Computed values

| crystal | symmetry | functional | remark | energy of formation [eV per atom] |
|---|---|---|---|---|
| Ga3Al2Sb3Bi2 | R3m, #160 | PBEsol | - | -0.02 |
| Sc2GaAlO6 | R3 | r2SCAN | doubtful: it includes the strain energy of another functional's geometry | -3.21 |
| Sn3Ge3N8 | Imm2, #44 | PBE | doubtful: it includes the strain energy of another functional's geometry | 0.24 |
| ScY2O4Cl | P4/mmm, #123 | PBE | - | -3.14 |
| SnGe4STe4 | R3m, #160 | rev-vdW-DF2 | - | -0.19 |
| Hf2TiO6 | Immm | PBE | doubtful: it includes the strain energy of another functional's geometry | -3.22 |
| Mg3CdSe2Te2 | Pmmm, #47 | PBEsol | - | -0.81 |
| lead titanium niobium oxide (Pb2TiNbO6) | P4/mmm, #123 | revTPSS | doubtful: it includes the strain energy of another functional's geometry | -2.14 |
| tungsten niobium carbide (WNb4C5) | R-3m, #166 | PBE | - | -0.46 |
| calcium magnesium vanadium oxide (Ca2MgV2O7) | Cmc21, #36 | PBE+U | - | -2.87 |
| tungsten molybdenum rhenium telluride (WMo2ReTe8) | Pmm2, #25 | MACE-MPA-0 (machine-learned potential) | doubtful: it includes the strain energy of another functional's geometry | -0.15 |
| Hf2ZrSiO8 | I-4m2, #119 | SevenNet-l3i5+D3(BJ) (machine-learned potential) | - | -3.19 |